First-principles data

a Si vacancy with added H near the interface of nitrided SiO2 on 4H-SiC(11-20) (2.2 Å into the 4H-SiC from interface 1) was studied in HSE06 (remark: one site in one model; the passivant doesn't stay bonded at the defect; the defect moves or rebonds away from this site; its rebonding leaves an atom further out short of a bond; its depth differs with its charge), where its spin-only total magnetic moment of the supercell, charge state +3 equals 0.00 μB, its shortest interatomic distance from the H atom to a bonded neighbour, N, charge state +3 equals 1.037 Å and its intrinsic atomic orbital charge, H atom, q = +3 equals 0.32 e.

Within HSE06, C_O with added H near the a-HfO2/a-InGaZnO4 interface (6.7 angstroms inside the InGaZnO4 (amorphous) from interface 1) (remark: one site in one model; the passivant doesn't stay bonded at the defect) is found to have a spin-only total magnetic moment of the supercell, charge state +7 of 0.00 μB.

Within r²SCAN+rVV10, one B atom on a free-standing trigonal-prismatic (1H) MoS2 monolayer with one upper-plane S atom exchanged for O (binding site reached on arrival from beneath) (remark: bonds of the sheet break open) is found to have a magnetic moment from the integrated net spin density of 1 μB.

Within HSE06, Ga vacancy near the pseudomorphic In0.5Ga0.5As/InP(001) interface (8.1 Å from interface 1 on the In0.5Ga0.5As side, site with 4 As neighbors) (remark: one site in one model; the defect moves or rebonds away from this site) is found to have a spin-only total magnetic moment of the supercell, charge state +1 of 0.00 μB and a minimum As–As distance across the vacancy (q = +1) of 2.48 Å.

Within HSE06+D3(BJ), an O vacancy near the interface of amorphous Al2O3 on monolayer MoS2 (6.2 Å into the amorphous Al2O3 from interface 1, at a site bonded to 3 Al) (remark: one site in one model) is found to have a spin-only total magnetic moment of the supercell, charge state +2 of 0.00 μB and a minimum Al–Al distance across the vacancy (q = +2) of 3.09 Å.

Hf on N's site in free-standing monolayer h-BN was studied in HSE06 (remark: the same atoms are lower as another defect; such sites, shapes and spins missed their lab check), where its net magnetic moment from spin at q = 0 equals 1 μB, its separation between the Hf atom and its closest neighbour, B, for q = 0 equals 2.27 Å, its QB(Hf) at q = 0 equals 0.98 e, its net magnetic moment from spin at q = -1 equals 0.0 μB, its separation between the Hf atom and its closest neighbour, B, for q = -1 equals 2.27 Å and its QB(Hf) at q = -1 equals 0.74 e.

Within HSE06, a Ge vacancy near the SiO2/strained Si0.5Ge0.5(001) interface (in-plane lattice parameter of Si) (z = 9.1 Å into Si0.5Ge0.5, with z = 0 at interface 2, site surrounded by 2 Ge and 2 Si nearest neighbours) (remark: one site in one model) is found to have a spin-only total magnetic moment of the supercell, charge state -2 of 0.00 μB and a minimum Si–Si distance across the vacancy (q = -2) of 2.61 Å.

Within HSE06, near-interfacial V_O defect with one S atom added, a-SiO2 on a-InGaZnO4 (0.3 angstroms inside the SiO2 (amorphous) from interface 1) (remark: one site in one model) is found to have a spin-only total magnetic moment of the supercell, charge state 0 of 0.00 μB, a shortest interatomic distance from the S atom to a bonded neighbour, Si, charge state 0 of 2.111 Å and an intrinsic atomic orbital charge, S atom, q = 0 of -0.53 e.

Within HSE06, N_O near the interface of the SiO2-capped polar faces of Al0.25Ga0.75N (2.5 Å deep in a-SiO2 on N-face Al0.25Ga0.75N (000-1), interface 2, 2 Si neighbours) (remark: one site in one model) is found to have a spin-only total magnetic moment of the supercell, charge state +1 of 0.00 μB, a shortest interatomic distance from the N atom to a bonded neighbour, O, charge state +1 of 1.476 Å and an intrinsic atomic orbital charge, N atom, q = +1 of -0.63 e.

In_As near the HfO2/In-terminated InAs(001) interface (5.0 Å into the InAs from interface 2, the lower cation-terminated (001) face of InAs against HfO2, at a site bonded to 4 In) was studied in HSE06 (remark: one site in one model), where its spin-only total magnetic moment of the supercell, charge state +1 equals 1 μB, its shortest bond length of the In atom, to In, charge state +1 equals 2.744 Å, its intrinsic atomic orbital charge, In atom, q = +1 equals 0.00 e and its maximum Hirshfeld spin moment on a single atom (In), charge state +1 equals 0.26 μB.

Within HSE06, an O vacancy near the interface of SiO2 on relaxed Si0.25Ge0.75(001) (4.0 Å into the amorphous SiO2 from interface 1, at a site bonded to 2 Si) (remark: one site in one model) is found to have a spin-only total magnetic moment of the supercell, charge state +2 of 0.00 μB and a minimum Si–Si distance across the vacancy (q = +2) of 4.88 Å.

Within HSE06-D3(BJ) on r²SCAN+rVV10 geometries, one H2 molecule on free-standing graphene with a trivacancy (at the bottom of the physisorption potential well) (remark: the molecule can also react with the sheet) is found to have a magnetic moment from the integrated net spin density of 1 μB.

Within rev-vdW-DF2 on r²SCAN+rVV10 geometries, one N2 molecule on free-standing monolayer 1H-MoS2 with a vacancy of one Mo and all its six S neighbours (at the transition state for passing through) (remark: the gas bonds to the opening on its way, and may stay there; the molecule can also react with the sheet) is found to have a magnetic moment from the integrated net spin density of 4 μB.

Within HSE06, interstitial H near the interface of Si3N4 on GaN(1-100) (1.3 Å into the amorphous Si3N4 from interface 2, bonded to 1 N at charge +1, bonded to 1 Si at charge -1) (remark: one site in one model; its depth differs with its charge) is found to have a spin-only total magnetic moment of the supercell, charge state +1 of 0.00 μB, a shortest interatomic distance from the H atom to a bonded neighbour, N, charge state +1 of 1.033 Å and an intrinsic atomic orbital charge, H atom, q = +1 of 0.33 e.

a regular Ge-Ge bond with added F near the interface of nitrided GeO2 on Ge(001) (1.1 Å into the Ge from interface 2) was studied in HSE06 (remark: one site in one model), where its spin-only total magnetic moment of the supercell, charge state 0 equals 1 μB, its shortest interatomic distance from the F atom to a bonded neighbour, Ge, charge state 0 equals 1.872 Å, its intrinsic atomic orbital charge, F atom, q = 0 equals -0.53 e and its maximum Hirshfeld spin moment on a single atom (Ge), charge state 0 equals 0.25 μB.

Within HSE06+D3(BJ), the (V_O + H) complex near the interface of an amorphous Al2O3 layer on SnO(001) (1.1 angstroms inside the Al2O3 (amorphous) from interface 1) (remark: one site in one model) is found to have a spin-only total magnetic moment of the supercell, charge state +1 of 0.00 μB, a shortest interatomic distance from the H atom to a bonded neighbour, Al, charge state +1 of 1.693 Å and an intrinsic atomic orbital charge, H atom, q = +1 of -0.24 e.

H_i near the a-HfO2/1L-WS2 interface (interface 1, depth 4.3 Å into a-HfO2, CN(Hf) = 1 and CN(O) = 1 for charge +1, CN(Hf) = 2 for charge -1) was studied in HSE06+D3(BJ) (remark: one site in one model), where its spin-only total magnetic moment of the supercell, charge state +1 equals 0.00 μB, its shortest interatomic distance from the H atom to a bonded neighbour, O, charge state +1 equals 1.014 Å and its intrinsic atomic orbital charge, H atom, q = +1 equals 0.36 e.

substitutional silicon (Si_Hf) near the interface in an amorphous HfO2-on-In3GaZn2O8 stack, both layers amorphous (6.2 Å deep in the a-HfO2 layer measured from interface 1, bonded to 6 O) was studied in HSE06 (remark: one site in one model), where its spin-only total magnetic moment of the supercell, charge state 0 equals 0.00 μB, its shortest interatomic distance from the Si atom to a bonded neighbour, O, charge state 0 equals 1.635 Å and its intrinsic atomic orbital charge, Si atom, q = 0 equals 1.70 e.

Within r²SCAN+rVV10, Cl/h-BN (one atom on a free-standing monolayer with a single N vacancy) (relaxed defect has out-of-plane asymmetry, one face labeled upper, at the transition state for passing through it) is found to have a magnetic moment from the integrated net spin density of 2 μB.

Within HSE06, O interstitial near the interface between Al2O3 and As-terminated In0.5Ga0.5As(001) (0.0 Å into the amorphous Al2O3 from interface 1, the upper As-terminated (001) face of In0.5Ga0.5As against Al2O3, bonded to 2 Al + 1 Ga at charge 0, bonded to 2 Al at charge -2) (remark: one site in one model; the defect moves or rebonds away from this site) is found to have a spin-only total magnetic moment of the supercell, charge state -2 of 0.00 μB, a shortest interatomic distance from the O atom to a bonded neighbour, Al, charge state -2 of 1.668 Å and an intrinsic atomic orbital charge, O atom, q = -2 of -0.97 e.

Within HSE06, interstitial O near the interface of amorphous Al2O3 on amorphous In3GaZn2O8 (3.4 Å into the amorphous In3GaZn2O8 from interface 2, bonded to 1 In + 1 O + 1 Zn at charge 0, bonded to 1 In + 2 Zn at charge -2) (remark: one site in one model) is found to have a spin-only total magnetic moment of the supercell, charge state 0 of 0.00 μB, a shortest bond length of the O atom, to O, charge state 0 of 1.443 Å and an intrinsic atomic orbital charge, O atom, q = 0 of -0.54 e.

Within HSE06, an O vacancy with added 2 H near the interface of amorphous HfO2 on amorphous Al2O3 (0.1 Å into the amorphous Al2O3 from interface 1) (remark: one site in one model) is found to have a spin-only total magnetic moment of the supercell, charge state 0 of 0.00 μB.

interstitial O near the a-ZrO2/a-SiO2 interface (0.8 Å from interface 1 in a-ZrO2, bonded to 2 O for q = +2 and to 3 Zr for q = -2) was studied in HSE06 (remark: one site in one model; the defect moves or rebonds away from this site), where its spin-only total magnetic moment of the supercell, charge state 0 equals 0.00 μB, its shortest interatomic distance from the O atom to a bonded neighbour, Zr, charge state 0 equals 2.076 Å and its intrinsic atomic orbital charge, O atom, q = 0 equals -0.81 e.

As at the Ga site near the GaAs(110) interface with HfO2 on top (d = 4.9 Å from interface 2 into GaAs, bottom (110) face of GaAs facing HfO2, 4-fold As coordination) was studied in HSE06 (remark: one site in one model), where its spin-only total magnetic moment of the supercell, charge state +1 equals 1 μB, its shortest bond length of the As atom, to As, charge state +1 equals 2.506 Å, its intrinsic atomic orbital charge, As atom, q = +1 equals 0.22 e and its maximum Hirshfeld spin moment on a single atom (As), charge state +1 equals 0.25 μB.